Q: What does DFT-PBE give for RuIr (P-6m2) (+0.5% biaxial strain in the (10-10) plane)?
A: The cell volume per atom is 14.2 Å³/atom.

Q: What does DFT-PBE give for Ni5Au2 (C2/m)?
A: The mean density of states in a window of roughly ±0.2 eV centred on EF is 1.711 states/eV per atom, the DOS spin polarization near EF is -77.67 % and the maximum spin magnetic moment on a single atom is 0.552 Bohr magnetons.

Task: estimate the rigid-ion Morse (force field) result for ordered Sn0.5Ge0.25Si0.25O2 (Pmmm).
Answer: cell volume per atom 10.4 Å³/atom

Task: estimate the LDA+U result for MgFeO3 (R-3).
Answer: magnetic moment 0.80 μ_B/atom